Computed values

At the harmonic phonons in HSE06 (as a correction to r2SCAN's) level, Y3GaO6 [Cmc21] shows a root-mean-square displacement of O along one axis at 298 K by HSE06 of 0.077 Å and a mean frequency of O's phonons by HSE06 of 426 cm⁻¹. According to harmonic phonons in HSE06 (as a correction to r2SCAN's), corundum-type Mg4Ta2O9 has a root-mean-square displacement of O along one axis at 298 K by HSE06 of 0.071 Å and a mean frequency of O's phonons by HSE06 of 470 cm⁻¹. According to harmonic phonons in HSE06 (as a correction to r2SCAN's), Al4SiO8 [C2/m] has a root-mean-square displacement of O along one axis at 298 K by HSE06 of 0.063 Å and a mean frequency of O's phonons by HSE06 of 548 cm⁻¹. According to harmonic phonons in HSE06 (as a correction to r2SCAN's), BaMg2O3 [Immm] has a root-mean-square displacement of O along one axis at 298 K by HSE06 of 0.08 Å and a mean frequency of O's phonons by HSE06 of 381 cm⁻¹. At the harmonic phonons in HSE06 (as a correction to r2SCAN's) level, strontium scandate [Pnma] shows a root-mean-square displacement of O along one axis at 298 K by HSE06 of 0.072 Å and a mean frequency of O's phonons by HSE06 of 404 cm⁻¹. According to harmonic phonons in HSE06 (as a correction to r2SCAN's, with PBEsol+U's Born charges), double perovskite Ba2MnWO6 [Fm-3m] has a root-mean-square displacement of O along one axis at 298 K by HSE06 of 0.095 Å and a mean frequency of O's phonons by HSE06 of 393 cm⁻¹. At the harmonic phonons in HSE06 (with PBEsol+U's Born charges) level, Ca3Mo2O7 [Cmc21] shows a root-mean-square displacement of O along one axis at 298 K by HSE06 of 0.083 Å and a mean frequency of O's phonons by HSE06 of 409 cm⁻¹. At the harmonic phonons in HSE06 (as a correction to r2SCAN's) level, Mg2TeO5 [C2/c] shows a root-mean-square displacement of O along one axis at 298 K by HSE06 of 0.075 Å and a mean frequency of O's phonons by HSE06 of 484 cm⁻¹. According to harmonic phonons in HSE06 (as a correction to r2SCAN's), NaGaSi2O6 [C2/c] has a root-mean-square displacement of O along one axis at 298 K by HSE06 of 0.078 Å and a mean frequency of O's phonons by HSE06 of 524 cm⁻¹.